Calculated properties

When an ordered monolayer of the amine C18H39N (R-NH2 → RNH2*, R = octadecyl) on adsorbate-free β-phase Ga2O3(010) is calculated with r2SCAN+rVV10 on rev-vdW-DF2 geometries (remark: not checked against measurements; the uncoated surface has a lower, rebuilt form; a small difference, which magnifies errors; at one density or more, includes a rearrangement of the surface), the differential reaction energy per molecule from 1.46 to 2.91 molecules/nm² (negative = favorable) is -2.9 eV and the differential reaction energy per molecule from 2.91 to 4.37 molecules/nm² (negative = favorable) is -3.0 eV.

We ran B3LYP-D4/C-PCM on the Si-Si bond of Si(OH)-Si at a corner of an H-terminated ten-atom silicon cluster (a (111) surface model), oxidized by H2O2 in the presence of NH3 in water (extra explicit H2O: 3, etchant: 1 M and preassociated, oxidation: multistep) (remark: this method missed its lab check; rough, as its top isn't a saddle) and found that its free-energy increase ΔG at 25 °C between the two states identified by ωB97M-V as setting the barrier is 80.6 kJ/mol.

We ran r2SCAN+rVV10//rev-vdW-DF2 on the reaction IrCp(CO)2* → Ir(cyclo[CCHCHCHCH])(CO)2* + H* on Ir(211) precovered with 1.6 (Cp) per nm² (cell cross-section 1.82 nm^2) (remark: the same calculation in rev-vdW-DF2 missed its lab check on clean surfaces' barriers) and found that its activation energy from the adsorbed reactant is 0.46 eV, its Ea,app (from the gas-phase reactant) is -4.70 eV and its coverage-induced shift of the transition-state energy from its clean-surface value, both relative to the gas phase is 0.11 eV.

We ran RPBE//rev-vdW-DF2 on the surface reaction C5H5* + O* → cyclo[CCHCHCHCH]* + OH* over Pt(111) (remark: not checked against measurements) and found that its reaction energy E_rxn, non-interacting separate adsorbates is 0.78 eV.

When adsorbed AlH(CH3)I splitting into adsorbed AlHI and CH3 on the η2-CuAl(001) slab (Al/Cu-terminated, axes b < c < a) is calculated with r2SCAN+rVV10//rev-vdW-DF2 (remark: this method puts whole depositions too far uphill), the reaction energy E_rxn, non-interacting separate adsorbates is 0.17 eV.

When Ge diffusing by the vacancy mechanism in hexagonal TaN in P-62m (occupying the Ta lattice site, associated with a missing Ta atom) is calculated with PBEsol on r2SCAN geometries (remark: the same calculation in r2SCAN missed its lab check; may not be converged with the cell's size; a structure wasn't relaxed in its final electronic state), the extrinsic diffusion activation energy (fixed vacancy concentration) is 4.53 eV.

When an In atom (bonded to 5 O; 3.22 Å from the defect) at interstitial H (charge -1; as H on metal; nearest metals In at 1.7 Å, In at 3.1 Å, In at 3.1 Å, In at 3.2 Å and In at 3.5 Å) in glassy In2O3 is calculated with r2SCAN (remark: not checked against measurements; a learned potential made the glass; usually not the lowest form at this charge; includes a lasting rearrangement of the glass; without the cell's charged background, about 0.2 eV higher per unit of positive charge; with the core hole its sign may differ), the initial-state In 1s core-level shift (CLS) from the mean In binding energy in the defect-free film is 0.21 eV and the initial-state ΔBE(In 1s) vs. the same atom without the defect is -0.03 eV.

We ran DLPNO-CCSD(T)/CBS//B3LYP-D4 plus ωB97M-V/SMD solvation with no outer waters and a literature proton hydration energy on the aqueous equilibrium [GeF(H2O)2]⁺ + H2O ⇌ [GeF(OH)(H2O)2] + H⁺ (remark: the same calculation in ωB97M-V/SMD missed its lab check; the method's mean absolute error on like measurements is 4.4 log units) and found that its acidity constant pK_a at 25 °C is -0.9.

We ran r2SCAN on an O atom (bonded to 3 Ga; 3.59 Å from the defect) at an O vacancy holding one H (charge +1; as H on metal; the missing O was bonded to 1 In, 1 Ga and 1 Zn; nearest metals Ga at 2.1 Å, Zn at 2.1 Å, In at 2.7 Å, Ga at 2.7 Å and Zn at 3.1 Å) in amorphous In-Ga-Zn-O (In:Ga:Zn = 1:4:1) (remark: not checked against measurements; a learned potential made the glass; without the cell's charged background, about 0.2 eV higher per unit of positive charge; with the core hole its sign may differ) and found that its initial-state O 1s core-level shift (CLS) from the mean O binding energy in the defect-free film is 0.14 eV and its initial-state ΔBE(O 1s) vs. the same atom without the defect is 0.17 eV.

We ran r2SCAN+rVV10 on Al_4/1T-SnS2 (monolayer) (most stable configuration found, no reaction with the surface) (remark: this method missed its lab check; the intact adatom is only metastable; rests on an intact structure that is metastable against reacting with the surface; the flat form isn't level) and found that its energy gain per atom on clustering of isolated adatoms (positive if clustering is favorable) is 0.62 eV and its binding energy of one atom to the rest of the adsorbed cluster, relative to an isolated adatom (positive if bound) is 1.45 eV.

When an In atom (bonded to 5 O; to 6 O without the defect; 2.44 Å from the defect) at an O vacancy holding one H (charge +1; as H on metal; the missing O was bonded to 4 In; nearest metals In at 2.1 Å, In at 2.2 Å, In at 2.4 Å, In at 2.7 Å and Zn at 3.0 Å) in amorphous In-Ga-Zn-O (In:Ga:Zn = 2:1:3) is calculated with LAK on r2SCAN geometries (remark: such values missed their lab check, which had only other elements; a learned potential made the glass), the ¹¹⁵In nuclear quadrupole coupling constant (C_Q) is 328 MHz.

When a Zn atom (neighbours O at 1.98, 2.02, 2.06 and 2.19 Å; H at 1.85 Å; nearest metal Ga at 2.87 Å; 1.75 Å from the defect) at an O vacancy holding two H (charge 0; as two H on metals; the missing O was bonded to 1 In, 2 Ga and 1 Zn; nearest metals Ga at 1.7 Å, Zn at 1.8 Å, In at 2.2 Å, Ga at 3.1 Å and In at 3.7 Å) in amorphous In-Ga-Zn oxide (In:Ga:Zn = 2:1:1) is calculated with r2SCAN (remark: such values missed their lab check; a learned potential made the glass), the QCC C_Q for Zn-67 is 20.3 MHz and the asymmetry parameter of the nuclear quadrupole interaction is 0.66.

We ran optB88-vdW//rev-vdW-DF2 on the formation of IrF5* and F* from IrF6* on the Al/Ir-terminated IrAl(110) slab at an initial coverage of 15.6 Ir* per nm² (cell cross-section 1.02 nm^2) (remark: the same calculation in rev-vdW-DF2 missed its lab check on clean surfaces' barriers; DFT didn't follow the whole path) and found that its activation energy from the adsorbed reactant is 0.59 eV, its Ea,app (from the gas-phase reactant) is -2.14 eV and its coverage-induced shift of the transition-state energy from its clean-surface value, both relative to the gas phase is 2.53 eV.

When a Pt atom (bonded to 4 C, and to 4 W of the surface) of intact adsorbed Pt(MeCp)Me3 on adsorbate-free W(110) (surface coverage 0.88 nm⁻²) is calculated with PBEsol ΔSCF on r2SCAN+rVV10 geometries (remark: its lab check passed, but had no case like this; partly dissociated, with a bond stretched by over 18%; its calibration, in a metal, may not carry over; at best metastable, as a reacted form is lower; less sure for a transition metal in a compound), the Pt 4f7/2 binding energy (referenced to the Fermi level, calibrated to one measured line) is 72.79 eV.

When Zn at the Σ3 (110) twist grain boundary in bcc Mo (substituting for Mo, 1.19 solute atoms per nm²) is calculated with r2SCAN + Landauer transport (remark: this method missed its lab check on pure metals' clean boundaries; may not be converged), the RA_doped − RA_clean is 0.103 fΩ m², the specific resistance (resistance × area) is 0.863 fΩ m², the average electron reflection coefficient is 49.9 % and the Landauer conductance per unit cross-sectional area is 0.5791 ×10¹⁵ S/m².

When an As dangling bond (backed by one Al, one Ga and one In) near the interface of Al2O3 on As-terminated In0.5Ga0.5As(001) (1.0 Å into the In0.5Ga0.5As from interface 2, the lower As-terminated (001) face of In0.5Ga0.5As against Al2O3, total charge 0, reaction: As-H → bare As + H on a nearby anion) is calculated with r2SCAN (remark: one path at one site in one model; may include a change elsewhere in the stack; not checked against measurements), the ΔE = E_final − E_initial is 0.42 eV.

We ran HSE06 (relaxed in HSE06) on fluorine incorporated in place of oxygen in a low-density amorphous InGaZnO4 network (mass density 5.24 g/cm³) (parent site O, CN = 3: Ga (1.83 Å), Zn (1.98 Å), In (2.05 Å)) (remark: a learned potential made the glass; not checked against measurements; one site in one model) and found that its Fermi level, counted upwards from the conduction band minimum, at which the ion takes two electrons and parts into a neutral O vacancy and a distant ion (charge +1) is 0.16 eV.

We ran ωB97M-V//r2SCAN+rVV10 on the etch reaction 1/2 La2O3(s) + 3 HCl(g) + PMe3(g) → LaCl3(PMe3)(g) + 1.5 H2O(g) of bulk La2O3 in P-3m1 (remark: only r2SCAN+rVV10 has a lab check's verdict) and found that its overall reaction energy per removed atom is -0.58 eV.

We ran LAK on r2SCAN geometries on cubic SrTiO3 (Pm-3m) with Mo on 3.7% of the Ti sites (6.2×10²⁰ cm⁻³) (periodic array of neutral dopants, at the undoped r2SCAN lattice, site symmetry 4/mmm, no spin-orbit coupling) (remark: not checked against measurements; another form is close in energy, and other methods may prefer it) and found that its calculated mean energy of the majority-spin Mo d level in the gap relative to the VBM is 2.02 eV, its calculated bottom of the majority-spin molybdenum d band inside the band gap above the valence-band edge is 1.92 eV, its calculated top of the majority-spin-channel Mo d defect band in the gap, referenced to the VBM is 2.08 eV, its majority-spin in-gap Mo d level occupation is 100 % and its localization on Mo of the majority-spin Mo d level in the gap is 58 %.

We ran HSE06 on Pd on Ge's site in rutile GeO2 in P42/mnm (charge -1, spin 1/2, about C2h symmetry, nucleus: Pd with 6 O at 1.97 to 2.08 Å, part of the defect and with the most spin) and found that its Voronoi spin population of the atom is 0.664 electrons, its atomic p spin population ρp (PAW sphere) is -0.003 electrons and its d-orbital spin population in the atom's PAW sphere is 0.670 electrons.

We ran r2SCAN+rVV10 on r2SCAN geometries on an extra Co atom in amorphous Y2Si2O7 (charge +2, mean over cells) (remark: not checked against measurements; a learned potential made the glass; a lower path may be missing) and found that its Em (10 Å, from lowest-energy site) is 2.44 eV.

When a Cl atom (in Cl3Si; bonded to Si; Cl-Si 2.07 Å; one of 2 alike) of the adsorbed product of the step Si2Cl6 → SiCl3* + SiCl3* (SiCl3 = trichlorosilyl) on pristine wurtzite ZnO(10-10) (surface coverage 0.75 nm⁻²) is calculated with r2SCAN ΔSCF on r2SCAN+rVV10 geometries (remark: its lab check passed, but had no case like this; the product may have lower forms), the Cl 2p3/2 core ionization energy (relative to the vacuum level of the surface with no adsorbate, calibrated using one experimental peak) is 204.56 eV.

We ran r2SCAN on a Zn atom (neighbours O at 1.94, 2.02 and 2.03 Å; H at 1.64 Å; nearest metal Zn at 2.62 Å; 1.64 Å from the defect) at an O vacancy with one H 3.9 Å away (charge -1; as H on metal; the missing O was bonded to 1 In and 3 Zn; the metals nearest to the vacant site are In at 1.7 Å, Zn at 1.8 Å, In at 2.4 Å, In at 2.5 Å and Zn at 3.2 Å) in amorphous In-Zn-O with In:Zn = 1:2 (remark: not checked against measurements; a learned potential made the glass; it may ionize in a larger cell; metals trap two of the electrons, and in HSE06 such forms are almost never as stable as charge +1; includes a lasting rearrangement of the glass; without the cell's charged background, about 0.2 eV higher per unit of positive charge; with the core hole its sign may differ) and found that its initial-state Zn 1s core-level shift (CLS) from the mean Zn binding energy in the defect-free film is 0.85 eV and its initial-state ΔBE(Zn 1s) vs. the same atom without the defect is 0.63 eV.

We ran rev-vdW-DF2 on the reaction CH3OH* → CH2OH* + H* on Ru(10-15) precovered with 1.8 (Cp) per nm² (1.69 nm² cell) (remark: this method missed its lab check on clean surfaces' barriers; the barrier may be too high, as the path starts above the reactants' lowest state; the clean surface's cell may differ in width) and found that its coverage-induced shift of the transition-state energy from its clean-surface value, both relative to the gas phase is 0.48 eV.